First-principles data

When the 42 In atoms in amorphous In-Ga-Zn-O (In:Ga:Zn = 3:1:1) (melt-quench model no. 3, without defects) is calculated with r2SCAN with semicore states (remark: such values missed their lab check, which had only other elements; a learned potential made the glass), the avg. ¹¹⁵In QCC magnitude (C_Q, all sites) is 212 MHz, the magnitude of the ¹¹⁵In quadrupole coupling constant C_Q averaged over the 18 atoms with 5 O nearest neighbors is 234 MHz and the magnitude of the ¹¹⁵In quadrupole coupling constant C_Q averaged over the 23 atoms with 6 O nearest neighbors is 193 MHz.